First-principles data

According to DFT-r2SCAN, Ba3RhO5 in No. 127 has a VB effective density of states at 300 K of 2.5e+20 cm^-3, an E(VB) − E(VB−1) in the spin channel of the valence-band maximum of 0.00 eV and a splitting between the highest spin-up and highest spin-down valence states of 0.17 eV.
According to r2SCAN+U, Cs2LiTi3F12 in No. 166 has a VB effective density of states at 300 K of 5.2e+20 cm^-3 and an E(VB) − E(VB−1) in the spin channel of the valence-band maximum of 0.19 eV.
According to r2SCAN+U+rVV10, BaFe2Cl8 in No. 15 has a VB effective density of states at 300 K of 7.2e+20 cm^-3 and an E(VB) − E(VB−1) in the spin channel of the valence-band maximum of 0.01 eV.
At the DFT-r2SCAN level, Cs2RbPu3F12 in R-3m shows a VB effective density of states at 300 K of 2e+21 cm^-3 and an E(VB) − E(VB−1) in the spin channel of the valence-band maximum of 0.00 eV.
According to r2SCAN+rVV10, RaPuCl6 in No. 148 has a VB effective density of states at 300 K of 6.9e+20 cm^-3, an E(VB) − E(VB−1) in the spin channel of the valence-band maximum of 0.14 eV and a splitting between the highest spin-up and highest spin-down valence states of 0.66 eV.
According to r2SCAN+U+rVV10, NiSb2F8·6H2O in No. 14 has a VB effective density of states at 300 K of 5.8e+20 cm^-3, an E(VB) − E(VB−1) in the spin channel of the valence-band maximum of 0.00 eV and a splitting between the highest spin-up and highest spin-down valence states of 0.13 eV.
At the r2SCAN+U level, Li2MgNiF6 in No. 146 shows a VB effective density of states at 300 K of 1.9e+21 cm^-3, an E(VB) − E(VB−1) in the spin channel of the valence-band maximum of 0.00 eV and a splitting between the highest spin-up and highest spin-down valence states of 0.24 eV.
At the DFT-r2SCAN level, LaEuGe2O7 in No. 5 shows a VB effective density of states at 300 K of 9.3e+20 cm^-3, an E(VB) − E(VB−1) in the spin channel of the valence-band maximum of 0.00 eV and a splitting between the highest spin-up and highest spin-down valence states of 0.58 eV.
According to DFT-r2SCAN, Na3In3OsO8 in R-3m has a VB effective density of states at 300 K of 4.9e+20 cm^-3, an E(VB) − E(VB−1) in the spin channel of the valence-band maximum of 2.72 eV and a splitting between the highest spin-up and highest spin-down valence states of 0.59 eV.
According to r2SCAN+U+rVV10, CsTiBr4 in C2/c has a VB effective density of states at 300 K of 5.3e+20 cm^-3, an E(VB) − E(VB−1) in the spin channel of the valence-band maximum of 0.00 eV and a splitting between the highest spin-up and highest spin-down valence states of 0.62 eV.
At the r2SCAN+rVV10 level, K4La3NpS8 in R-3m shows a VB effective density of states at 300 K of 2.5e+20 cm^-3, an E(VB) − E(VB−1) in the spin channel of the valence-band maximum of 0.00 eV and a splitting between the highest spin-up and highest spin-down valence states of 1.73 eV.
At the r2SCAN+U level, Cr3V(PO4)6 in No. 1 shows a VB effective density of states at 300 K of 1.9e+20 cm^-3, an E(VB) − E(VB−1) in the spin channel of the valence-band maximum of 0.05 eV and a splitting between the highest spin-up and highest spin-down valence states of 0.48 eV.
According to r2SCAN+rVV10, Li2PuBr6 in P-31m has a VB effective density of states at 300 K of 4e+19 cm^-3, an E(VB) − E(VB−1) in the spin channel of the valence-band maximum of 0.23 eV and a splitting between the highest spin-up and highest spin-down valence states of 0.48 eV.
At the r2SCAN+U level, La2CuCoO6 in P21/c shows a VB effective density of states at 300 K of 2.8e+19 cm^-3, an E(VB) − E(VB−1) in the spin channel of the valence-band maximum of 0.00 eV and a splitting between the highest spin-up and highest spin-down valence states of 0.16 eV.
At the r2SCAN+U+rVV10 level, Li3Tl3CrBr8 in No. 12 shows a VB effective density of states at 300 K of 1.1e+20 cm^-3, an E(VB) − E(VB−1) in the spin channel of the valence-band maximum of 0.79 eV and a splitting between the highest spin-up and highest spin-down valence states of 0.87 eV.
At the r2SCAN+U level, LuTiO3 in No. 9 shows a VB effective density of states at 300 K of 1.1e+21 cm^-3, an E(VB) − E(VB−1) in the spin channel of the valence-band maximum of 0.00 eV and a splitting between the highest spin-up and highest spin-down valence states of 0.34 eV.